M-YTaO4 (C2/c) / PBEsol / lowest zone-centre optic mode frequency (negative when imaginary) 115.5 cm^-1
In<sub>2</sub>CdF<sub>4</sub> (I4/mmm), +3.6% biaxial strain in the (001) plane / r²SCAN+rVV10 / lowest zone-centre optic mode frequency (negative when imaginary) 55.54 cm^-1